Simulation summary

Calculations on SrCaHgF6 (Imm2) with LDA (remark: doubtful: it includes the strain energy of another functional's geometry) yield a mixing enthalpy with respect to Immm Ca2HgF6 and Immm Sr2HgF6 of 5.035 meV/atom.